DFT results

Formula; Case; Functional; Remark; Base-10 logarithm of the uptake rate on W(110) relative to HfO2 at 250 °C
clean W(110) surface versus an a-HfO2 surface with 6.7 OH groups per nm²; "initial uptake of MoO2Cl2 after the inhibitor acetylacetone (enol) (100 Pa; a layer with a one-molecule gap in each cell wherever it stays), precursor partial pressure 10 Pa"; transition-state theory on rev-vdW-DF2//r2SCAN+rVV10 (no better than guessing on published processes); "this method missed its lab check on sticking probabilities; first steps on ideal surfaces, not a film's selectivity; one patch of a glass that a learned potential made; this approach missed its lab check on selectivity; uptake on HfO2 is rough; uptake on W(110) may be too high"; 0.9